DFT results

compound  symmetry  case  theory  remark  result
bare, unpassivated NiSi(010) (space group No. 62, Pnma setting, b shortest)  -  N atom (bonded to 3 Si, and to Si of the surface) of intact adsorbed trisilylamine, coverage = 0.89/nm2  r²SCAN ΔSCF on r²SCAN+rVV10 geometries  its lab check passed, but had no case like this; the thin slab distorts; the surface is metastable, as it has a lower form; partly dissociated, with a bond stretched by over 18%; at best metastable, as a reacted form is lower  core-level N 1s binding energy (from the Fermi level, calibrated to one measured line) 398.61 eV
N₂H₄* → NH₂NH* + H* on Mo(110) already carrying 12.5 × 10¹⁴ NH/cm²  -  periodic surface cell of 1.12 square nanometres  harmonic transition-state theory on RPBE//rev-vdW-DF2  the barrier may be too high, as the path starts above the reactants' lowest state  log10 of the backward rate constant in s⁻¹ (300 °C, per site at unit coverages) -1.2
gaseous InEt(hmds)  -  name: (bis(trimethylsilyl)amido)(ethyl)indium  ωB97M-V//ωB97X-D3(BJ)  -  In 5p share of the extra electron's orbital in the relaxed anion 31 %; In 5s share of the extra electron's orbital in the relaxed anion 26 %; C 2p share of the extra electron's orbital in the relaxed anion 26 %; N 2p share of the extra electron's orbital in the relaxed anion 5 %; H 1s share of the extra electron's orbital in the relaxed anion 4 %; root-mean-square radius of the extra electron's orbital in the relaxed anion 2.3 Å
L12 NbRu₃  -  -  RPBE  -  lattice constant a 3.913 Å
otherwise H-passivated Si(001)-(2×1) surface  -  band of the Ge-N stretch of NH2 bonded to Ge (mixed with the wag of NH2 bonded to Ge; the higher in wavenumber of 2 such; one mode per cell) at the reacting site after the step NH3(g) → NH2* + H* (at the two atoms of one dimer (bare Ge and bare Ge)), slab model with a cell area of 2.4 nm²  GGA-PBEsol  not checked against measurements; the product may have lower forms  infrared intensity (per cell, field normal to the surface) 0.1 km/mol
amorphous SiO₂ film surface with an areal OH density of 4.1/nm²  -  (cyclopentadienyl)trimethoxohafnium adsorbed on a full inhibitor layer of bis(dimethylamino)dimethylsilane (bound by SiMe2(NMe2)2 + H* → SiC4H12N* + C2H7N; 2.1 per nm²), less one molecule per cell,, 1.45 nm² periodic slab model  transition-state theory on ωB97M-V//r²SCAN+rVV10  not checked against measurements; one patch of a glass that a learned potential made; the reference layer relaxed to a lower form; the slab has a lower form; with estimated vibrations  Arrhenius activation energy of molecular desorption (250 °C) 0.87 eV; log10 of the rate constant of molecular desorption in s⁻¹ (150 °C) 8.0; log10 of the rate constant of molecular desorption in s⁻¹ (250 °C) 10.0; log10 of the rate constant of molecular desorption in s⁻¹ (350 °C) 11.3
polar orthorhombic (Pca21) HfO2 with Sr on 3.12% of the cation sites and compensating vacancies on 1.56% of the O sites  -  (111) film at +3% biaxial strain, one quasi-random Hf31SrO63 cell, single domain, axis 1 the long one and 3 along the polarization as counted from fluorite  LDA  not checked against measurements  piezoelectric constant e31 -1.72 C/m²; piezoelectric constant e32 -1.82 C/m²; piezoelectric constant e15 -0.27 C/m²; piezoelectric constant e24 0.85 C/m²
diffusion of the Al self-interstitial along the Σ5 (310)[001] symmetric tilt grain boundary in θ-CuAl2  -  -  GGA-PBEsol  not checked against measurements; the defect's lowest form includes an antisite, and might come apart  segregation energy from the same defect in bulk CuAl2 (negative if bound) -0.98 eV
TaSi₂  #180  Au diffusing by the vacancy mechanism, occupying the Ta lattice site, associated with a missing Ta atom  optB86b-vdW on r²SCAN geometries  not checked against measurements; an upper bound; activation energies built on it missed their lab check  migration barrier (along [010]) 5.12 eV; upper bound on the migration barrier (within the (100) plane) 5.26 eV; upper bound on the migration barrier (in all three dimensions) 5.33 eV; top of the highest hop in which the guest moves (above the lowest guest-vacancy pair) 4.33 eV
gas-phase dissociative ionization e⁻ + NsBu2 → CH3CH2CHNCH(CH3)CH2CH3 + CH3⁺ + 2 e⁻  -  parent molecule: di-sec-butylaminyl radical  CCSD(T)//ωB97X-D3(BJ)  not checked against measurements  thermochemical threshold energy at 0 K 10.58 eV
amorphous Al₂O₃ film surface with an areal OH density of 7.2/nm²  -  full inhibitor layer of 1-octanethiol (bound by OctSH + OH* → C8H17S* + H2O), inhibitor coverage 4.5 nm⁻² (molecules), 1.11 nm² cell  r²SCAN+rVV10  one patch of a glass that a learned potential made; the full layer is unfavourable at 200 °C and 100 Pa; the slab has a lower form  highest occupied level of the slab (relative to vacuum) -5.04 eV; lowest unoccupied level of the slab (relative to vacuum) -1.88 eV
bare W(110)  -  ordered monolayer of the carboxylic acid C19H38O2 (R-COOH → RCOO* + ½ H2, R = octadecyl)  r²SCAN+rVV10 on rev-vdW-DF2 geometries  not checked against measurements; a small difference, which magnifies errors  reaction energy per added molecule (on going from 4.04 to 4.72 per nm², negative if favourable) -3.8 eV